Calculated properties

Crystal & System & Functional & Remark & C 1s BE shift from gas-phase DMAI (reference atom: C bonded to H, O and 2 C) [eV] \\
\hline
amorphous Al2O3 with 7.2 F per nm² & C atom (bonded to H, O and 2 C) of intact adsorbed AlMe2(OiPr), coverage 0.90 per nm² & HSE06 ΔSCF on r²SCAN+rVV10 geometries & not checked against measurements; one small patch, and a learned potential made the glass; the surface is metastable, as it has a lower form; a bond of the surface opens & 0.89 \\